{"compound": "marcasite-type RuAs2", "space_group": "Pnnm", "system": "-1.5% uniaxial strain along [010]", "method": "GGA-PBEsol", "calculated energy band gap [eV]": 0.4, "experiment": "unstrained RuAs2 (Pnnm): optical gap 0.8 eV (powder, 295 K, approximate, diffuse reflectance)"}
{"compound": "B₂NAs", "space_group": "Cmm2", "method": "HSE06@PBE", "calculated energy band gap [eV]": 0.9}
{"compound": "NiCu₇", "space_group": "Cmmm", "system": "P = 16 GPa", "method": "GGA-PBE", "calculated energy band gap [eV]": 0.0}
{"compound": "stannic sulfide (SnS₂)", "system": "two-dimensional (2D) nanosheet", "method": "HSEsol", "calculated energy band gap [eV]": 2.4}
{"compound": "cubic tungstia", "system": "-1.5% (001) biaxial strain", "method": "HSE06@PBE", "calculated energy band gap [eV]": 2.2, "experiment": "unstrained WO3 (P21/c): band gap 2.7 eV (indirect)"}
{"compound": "KNaO", "space_group": "F4̄3m", "system": "P = 5 GPa", "method": "HSE06@PBE", "calculated energy band gap [eV]": 3.5}
{"compound": "tantalum(IV) selenide (TaSe₂)", "system": "two-dimensional (2D) nanosheet, -2% in-plane uniaxial strain perpendicular to the shortest lattice vector", "method": "PW91", "calculated energy band gap [eV]": 0.0}
{"compound": "InAlO3", "space_group": "R3c", "system": "+2% biaxial strain in the (0001) plane", "method": "HSE06@PBE", "calculated energy band gap [eV]": 3.8}
{"compound": "ordered In₀.₅Ga₀.₅S", "space_group": "P6̄m2", "system": "at the lattice parameters of InGaSe₂", "method": "HSE06@PBE", "calculated energy band gap [eV]": 1.2}
{"compound": "ordered Hf₀.₂₅Ti₀.₇₅Si", "space_group": "Pm", "system": "+2% (001) biaxial strain", "method": "r2SCAN meta-GGA", "calculated energy band gap [eV]": 0.0}
{"compound": "ordered In₀.₅Ga₀.₅P", "space_group": "P3m1", "system": "+0.8% (0001) biaxial strain", "method": "HSE06@PBE", "calculated energy band gap [eV]": 1.1, "experiment": "unstrained In0.5Ga0.5P (phase not stated): band gap 1.86 eV (lattice-matched to GaAs; varies with ordering)"}
{"compound": "ZrWO5", "space_group": "I4mm", "method": "HSE06@PBE", "calculated energy band gap [eV]": 3.2}
{"compound": "ordered Ge₀.₆₂₅Si₀.₃₇₅", "space_group": "P3m1", "system": "under uniaxial strain of -1.2% in the [0001] direction", "method": "GGA-PBEsol", "remark": "doubtful: the gap is so narrow that the bands may be crossed or inverted", "calculated energy band gap [eV]": 0.1}
{"compound": "ZrSn₃S₈", "system": "two-dimensional (2D) nanosheet, -0.75% in-plane uniaxial strain perpendicular to the shortest lattice vector", "method": "PBE0@PBE", "calculated energy band gap [eV]": 2.4}
{"compound": "CuPt-ordered InP₀.₅As₀.₅", "space_group": "R3m", "system": "uniaxial [0001] strain of +1%, laterally clamped", "method": "PBE0", "calculated energy band gap [eV]": 1.2}
{"compound": "TaWS2Se2", "space_group": "P3m1", "system": "+2.4% uniaxial strain along [1-100], other dimensions held", "method": "PBE+D3(BJ)", "calculated energy band gap [eV]": 0.0}